Calculated properties

According to HSE06//r2SCAN+rVV10, the reaction HF(g) → HF(surface, split or whole) on fluorinated bixbyite Y2O3(111), with 3.1 bridging F per nm², after adsorbing 0.5 HF per nm² (1.94 nm² cell) (remark: not checked against measurements) has a mean ΔE_rxn from zero up to this coverage of -2.07 eV.

According to r²SCAN, Cl bound to a monovacancy in W (Pm-3n) (the lowest of the inequivalent W sites, Cl next to 8 W) has a q_Bader(Cl) of -0.83 e and a QTAIM atomic basin volume of Cl of 14.5 Å3.

At the r²SCAN level, a defect pair of a niobium-for-tungsten substitution and a nitrogen-for-selenium substitution (Nb_W–N_Se) in 2H-WSe2 (P6_3/mmc) (2H polytype, at the measured lattice, charge -1, Cs symmetry, atom: the defect's N, with 2 W and 1 Nb as neighbours) shows a maximum eigenvalue of the atom's 3×3 on-site Hessian block (all other atoms frozen) of 17.4 eV/Å², a self-force constant along the middle principal axis with the rest of the lattice frozen of 15.9 eV/Å² and a self-force constant along the softest principal axis with the rest of the lattice frozen of 15.3 eV/Å².

According to HSE06 on r2SCAN geometries, a Zn atom (bonded to 3 O; to 4 O without the defect; 2.40 Å from the defect) at an O vacancy with one H 3.6 Å away (charge -1; as H on metal; the missing O was bonded to 1 Ga and 3 Zn; the metals nearest to the vacant site are Zn at 1.2 Å, Ga at 1.6 Å, Zn at 2.4 Å, Ga at 3.0 Å and Ga at 3.5 Å) in amorphous In-Ga-Zn oxide (In:Ga:Zn = 1:3:2) (remark: such values missed their lab check; a learned potential made the glass; metals trap two of the electrons, and in HSE06 such forms are almost never as stable as charge +1) has a ⁶⁷Zn quadrupolar coupling constant C_Q of 36.6 MHz.

At the r²SCAN level, a nitrogen interstitial defect (N_i) in wurtzite ZnO (P6_3mc) (charge +1, 2 unpaired electrons) shows a nearest-neighbor N–O distance of 1.27 Å and a d_N–Zn (2 nearest Zn) of 2.05 Å.

According to GGA-PBEsol, randomly distributed substitutional In on Ta sites in Ta (Im-3m) (12.0 per 100 lattice sites) has a r.m.s. atomic displacement √⟨u²⟩ relative to the lattice sites of 0.09 Å and a maximum principal strain across cells, referenced to the volume-matched perfect crystal, with an uncertainty of up to 2 percentage points of 0.4 %.

At the binary-encounter-Bethe (BEB) theory on G0W0 levels//ωB97X-D3(BJ) level, gaseous N2H (name: diazenyl radical) (remark: not checked against measurements) shows a σ_ion (total, electron impact, 70 eV) of 3.63 Å², a σ_ion (total, electron impact, 100 eV) of 3.68 Å², a σ_ion (total, electron impact, 200 eV) of 3.09 Å², a σ_ion (total, electron impact, 500 eV) of 1.89 Å² and a σ_ion (total, electron impact, 1000 eV) of 1.17 Å².

According to transition-state theory on RPBE//r2SCAN+rVV10, the reaction C2H4(g) → C2H4* (addition to dangling bonds; one C atom bonds to each site) at the two atoms of one dimer (bare Ge and bare Ge) on otherwise chlorine-covered germanium (001)-(2×1) surface (2.56 nm² cell) (remark: r2SCAN+rVV10 missed its lab check on barriers) has a base-10 logarithm of the per-site rate (s⁻¹, per free site) of barrier crossing from the gas at 1 Torr and 400 °C of 1.5, a base-10 logarithm of the per-site rate (s⁻¹, per free site) of barrier crossing from the gas at 1 Torr and 500 °C of 1.5, a log₁₀ of the first-order rate constant for reaction from the adsorbed state, in s⁻¹, at 300 °C of 10.4, a log₁₀ of the first-order rate constant for reaction from the adsorbed state, in s⁻¹, at 400 °C of 10.7 and a log₁₀ of the first-order rate constant for reaction from the adsorbed state, in s⁻¹, at 500 °C of 10.9.

According to PBEsol ΔSCF on r2SCAN+rVV10 geometries, an O atom (in CHO2; bonded to C, and to 2 La of the surface) of reacted HCOOH (split into CHO2 (on La) and H (on O)) on bare hexagonal La2O3(0001) (coverage 0.83 per nm²) (remark: its lab check passed, but had no case like this; the substrate's O line converged slowly; other products may be lower; a little less sure, as it converged slowly) has a ΔE_B(O 1s) relative to the substrate line of 2.95 eV.

According to r2SCAN + T-matrix and Boltzmann transport, substitutional barium (Ba_C) in cubic diamond (C) (charge +2, 2 unpaired electrons, no free-carrier scattering) (remark: this method missed its lab check on dopants that give free carriers; leaves out scattering by the defect's spin or reorientation) has a defect density threshold for 10% suppression of κ_ph at T = 300 K of 1.3e+18 cm⁻³ and a defect density threshold for 50% suppression of κ_ph at T = 300 K of 1.5e+19 cm⁻³.

According to DD-RSH-CAM, a molybdenum-for-aluminum substitution (Mo_Al) in Ga3AlP4 (P-43m) (an ordered alloy) has a d_NN(Mo–P) at q = 0 of 2.36 Å, an off-centre displacement of the Mo atom at charge 0 of 0.01 Å, a d_NN(Mo–P) at q = -1 of 2.34 Å and an off-centre displacement of the Mo atom at charge -1 of 0.01 Å.

At the HSE06 ΔSCF on r2SCAN+rVV10 geometries level, a Cl atom (bonded to Mo) of intact adsorbed MoO2Cl2 on clean Si(100)-p(2×2) with buckled dimers (coverage 0.85 per nm²) (remark: not checked against measurements; at best metastable, as a reacted form is lower; less sure, as electrons probably drifted into a level that the hole pulls down) shows a Cl 2p3/2 core-electron binding energy shift (ΔCEBE) relative to Cl bound to Mo in an isolated MoO2Cl2 molecule of -2.73 eV.

At the RPBE on rescaled r2SCAN geometries level, a free-standing (0001) slab, 4.02 nm thick, of Re (P6_3/mmc) (18 atomic layers, 300 K, current along [11-20]) (remark: not checked against measurements; a lower magnetic state may have been missed) shows a width-normalized ballistic conductance of 52.8 G₀/nm, a ballistic conductance per unit area of 1.01 ×10¹⁵ S/m², a Sharvin conductance per unit area relative to the bulk value of 0.917 and a fraction of bulk conductivity at the same constant scattering time of 0.890.

At the r²SCAN level, Sb at the Σ5 (310)[001] symmetric tilt grain boundary in bcc Mo (substituting on the most open Mo site, one solute atom per 0.78 nm²) (remark: this method missed its lab check) shows a segregation energy relative to a substitutional site in bulk Mo (negative = favorable segregation) of -0.81 eV.

According to RPBE at r2SCAN's lattice, a defect pair of the gallium self-interstitial and a phosphorus-for-nitrogen substitution (Ga_i–P_N) in alpha-GaN (charge +1, C1 symmetry, local vibrational mode: the 3rd highest of 4 found about its light atoms, in a phonon gap) (remark: its lab check passed, but had no case like this) has a harmonic wavenumber of 404 cm^-1.

According to r2SCAN molecular dynamics, a recoiling W atom in WS2 (2H polytype, bonded to 6 S, 150-atom cell at 0 K, at r2SCAN+rVV10's lattice, kicked along [-1 0.73 0.27 -0.02], 55° from pointing at a bonded neighbour, on a line that passes 0.8 Å from the W atom 3.1 Å ahead, one trajectory after a recoil of 51.4 eV) has a PKA displacement at t = 9.08 fs of 0.66 Å, a PKA displacement at t = 12.33 fs of 0.88 Å, a PKA displacement at t = 19.21 fs of 1.32 Å, a PKA displacement at t = 29.59 fs of 1.86 Å, a PKA displacement at t = 43.06 fs of 2.26 Å and a PKA displacement at t = 64.42 fs of 2.61 Å.